[DFT (r2SCAN)] lead sesquioxide (Pb2O3) [P2_1/c], (10-1) surface: surface formation energy = 0.54 J/m2
[DFT (r2SCAN)] hexagonal tungsten carbide [P-6m2], (30-31) surface: surface formation energy = 4.01 J/m2; vs expt.: WC (P-6m2): mean surface energy 2.8 J/m²
[DFT (r2SCAN)] CoPd2 [Immm]: calculated density = 10.85 g/cm³, energy above the lowest-energy combination of other phases = 32 meV atom⁻¹, cohesive energy (E_coh) = 4.30 eV atom⁻¹, electronic DOS g(EF) = 0.61 per eV per atom
[DFT (r2SCAN)] HgGe2O5 [P-1], (001) surface (remark: may be polar): surface formation energy = 1.70 J/m2
[DFT (r2SCAN)] nickel hexacyanoplatinate (NiPt(CN)6) [Fm-3m]: calculated density = 2.42 g/cm³, energy above the lowest-energy combination of other phases = 349 meV atom⁻¹, cohesive energy (E_coh) = 5.73 eV atom⁻¹
[hybrid DFT (HSE06)] Ir3Si5 [P2_1/c]: volume = 14.6 Å³ per atom
[DFT (r2SCAN)] Na(O2)2 [P2/m], (102) surface: surface formation energy = 0.26 J/m2
[HSE06+D3] indium gallium zinc oxide (ZnInGaO4) [R3m]: total magnetic moment per atom = 0.00 μB per atom
[hybrid DFT (HSE06)] (SeBrF5)(SeF6)11 [P1]: bandgap calculated with spin–orbit coupling (SOC) = 3.25 eV
[DFT (r2SCAN)] Rb2SiS3 [C2/m], (001) surface: surface formation energy = 0.21 J/m2
[DFT (r2SCAN)] MgHfB4 [P6/mmm], (0001) surface: work function Φ = 3.52 eV
[r²SCAN+rVV10] Ge5SeS4 [C2/m], (201) surface (remark: perhaps lowered by a distortion): surface formation energy = 0.30 J/m2